{"formula": "zinc metatitanate", "sg": "Pnma", "xc": "DFT (r2SCAN)", "density [g/cm³]": 5.403, "mean distance to the nearest neighbour [Å]": 1.967, "lattice constant a [Å]": 5.197, "lattice constant b [Å]": 7.491, "lattice constant c [Å]": 5.091, "mean distance from the Ti site to its 6 nearest neighbours [Å]": 1.963, "experimental value": "ZnTiO3 (R-3): density = 5.12 g/cm³ (298 K)"}
{"formula": "Cs2RbSbF6", "sg": "R3", "xc": "DFT (r2SCAN)", "density [g/cm³]": 4.394, "mean distance to the nearest neighbour [Å]": 2.376, "lattice constant a [Å]": 6.964, "mean distance from Rb to its 6 nearest neighbours [Å]": 2.787, "mean distance from Cs to its 6 nearest neighbours [Å]": 3.039}
{"formula": "MoNi3Al2", "sg": "P4/mmm", "xc": "DFT (r2SCAN)", "density [g/cm³]": 7.460, "mean distance to the nearest neighbour [Å]": 2.491, "lattice constant a [Å]": 2.735, "lattice constant c [Å]": 9.701, "mean distance from the Ni site to its first shell of neighbours [Å]": 2.639}
{"formula": "ZnHgSeTe", "sg": "P3m1", "xc": "DFT (r2SCAN)", "density [g/cm³]": 6.782, "mean distance to the nearest neighbour [Å]": 2.596, "lattice constant a [Å]": 4.314, "lattice constant c [Å]": 21.53, "mean distance from the Hg site to its 4 nearest neighbours [Å]": 2.749}
{"formula": "ScTlGeF6", "sg": "P312", "xc": "DFT (r2SCAN)", "density [g/cm³]": 4.330, "mean distance to the nearest neighbour [Å]": 2.139, "lattice constant a [Å]": 5.811, "lattice constant c [Å]": 5.717, "mean distance from the F site to its 2 nearest neighbours [Å]": 2.136}
{"formula": "Mg₂CaLa₃", "sg": "P4/mmm", "xc": "DFT (r2SCAN)", "density [g/cm³]": 4.059, "mean distance to the nearest neighbour [Å]": 3.485, "lattice constant a [Å]": 4.017, "lattice constant c [Å]": 12.82, "mean distance from the La site to its first shell of neighbours [Å]": 3.685}
{"formula": "defect chalcopyrite Al₂HgTe₄", "xc": "DFT (PBEsol)", "density [g/cm³]": 5.728, "mean distance to the nearest neighbour [Å]": 2.663, "lattice constant a [Å]": 6.129, "lattice constant c [Å]": 11.80, "mean distance from the Hg site to its 4 nearest neighbours [Å]": 2.823, "experimental value": "density = 5.81 g/cm³ (defect chalcopyrite, structure assignment uncertain), a = 6.004, c = 12.11 Å (defect chalcopyrite, 298 K, structure assignment uncertain)"}
{"formula": "Al₇Pt", "sg": "Fm-3m", "xc": "DFT (r2SCAN)", "density [g/cm³]": 5.204, "mean distance to the nearest neighbour [Å]": 2.787, "lattice constant a [Å]": 7.884, "mean distance from the Pt site to its 12 nearest neighbours [Å]": 2.787}